When Co2PdPt in P4/nmm is calculated with r²SCAN, the site moments (Pd) is 0.31 μB and the site moments (Pt) is 0.35 μB.

We ran r2SCAN+rVV10 on C20H20Cl2N4PtS4 in P-1 and found that its elastic constant (C11) is 21.0 GPa, its elastic constant (C12) is 8.3 GPa, its elastic constant (C13) is 6.4 GPa, its elastic constant (C22) is 28.8 GPa, its elastic constant (C23) is 8.2 GPa and its elastic constant (C33) is 20.5 GPa.

When Cs2TiI4Cl2 in C2/m is calculated with r2SCAN+rVV10, the calculated band gap is 1.19 eV.

We ran r²SCAN on V12RhAl3 in Pmmm and found that its hydrostatic bulk modulus is 169 GPa.

We ran r²SCAN on Sr3Rh2Ga9 in Immm and found that its elastic constant (C44) is 34.7 GPa, its elastic constant (C55) is 63.4 GPa and its elastic constant (C66) is 34.8 GPa.

We ran r2SCAN shifted to the HSE06 gap on Ag2TeS3 in Cc and found that its refractive index at 589 nm (nearly perpendicular to the ab plane) is 2.96, its refractive index at 589 nm (at 3° from a) is 3.19 and its refractive index at 589 nm (along b) is 3.21.

When Ta2Rh9Cu in P4/mmm is calculated with r²SCAN, the mean Bader charge (Ta) is 1.62 e, the mean Bader charge (Rh) is -0.39 e and the mean Bader charge (Cu) is 0.24 e.

We ran r²SCAN on YAuAl in Pnma and found that its states at Fermi level with spin-orbit coupling is 0.50 per eV per atom.

We ran r2SCAN+rVV10 on the 237Np Mössbauer spectrum of K2CrNpTe4 in P2/m and found that its isomer shift against NpAl2 (Np) is 18 mm/s.

When the 121Sb Mössbauer spectrum of Y7SbP5 in Cmcm is calculated with r2SCAN+rVV10, the isomer shift against InSb (Sb) is 1.51 mm/s, the quadrupole coupling (Sb) is 5.05 mm/s, the field gradient Vzz (Sb) is -11.5 ×10²¹ V/m² and the field gradient's asymmetry (Sb) is 0.77.

We ran r2SCAN+rVV10 on Na2AgSbCl8 in P2/m and found that its mean Bader basin volume (Na) is 9.7 Å³, its mean Bader basin volume (Ag) is 23.0 Å³, its mean Bader basin volume (Sb) is 12.4 Å³ and its mean Bader basin volume (Cl) is 32.3 Å³.

When Sc3Ge in P42/n is calculated with r²SCAN, the hydrostatic bulk modulus is 76.2 GPa.